Simulation summary

IrSbAs [P2_1/c, monoclinic]; DFT (r2SCAN); electron effective mass m*: 0.44 mₑ
Ga5Ag7 [C2/m, monoclinic]; DFT (r2SCAN); average QTAIM atomic volume of Ag: 17.7 Å^3; average QTAIM atomic volume of Ga: 16.0 Å^3
SnSc2K2O6 [C2/m, monoclinic]; DFT (r2SCAN); ΔE_hull: 8 meV atom⁻¹; E_coh: 5.46 eV atom⁻¹; crystal density: 3.87 g/cm³; formation enthalpy with spin-orbit coupling: -2.727 eV atom⁻¹
Ga2AuIrSr [P4/nmm, tetragonal]; DFT (r2SCAN); absorption cross section per particle volume (C_abs/V) for a small sphere immersed in water, 400 to 700 nm: 22 μm²/μm³; absorption cross section per particle volume (C_abs/V) for a small sphere immersed in water, 700 to 1350 nm: 4.9 μm²/μm³
MgIr3(SO4)6 [R3]; hybrid DFT (HSE06); calculated direct gap Eg^dir: 0.66 eV
CdHgPbF6 [P-31c, trigonal]; r2SCAN shifted to the HSE06 gap; ordinary-ray index of refraction at a wavelength of 589 nm: 1.74; refractive index nc at 589 nm: 1.70
Ga3Rh4YLa2 [P-4m2, tetragonal]; DFT (r2SCAN); intraband plasma frequency: 2.98 eV; square root of the mean-square Fermi velocity: 3.27 ×10⁵ m/s; figure of merit ρ0λ: 19.5 ×10⁻¹⁶ Ω m²; smallest principal plasma frequency: 2.81 eV; maximum Drude plasma frequency: 3.28 eV; ρ0λ along the best axis: 17.7 ×10⁻¹⁶ Ω m²
TlKRb2Br6 [P2_1/c, monoclinic]; r2SCAN+rVV10; average QTAIM atomic volume of Rb: 29.4 Å^3; average QTAIM atomic volume of K: 21.0 Å^3; average QTAIM atomic volume of Tl: 19.3 Å^3; average QTAIM atomic volume of Br: 42.7 Å^3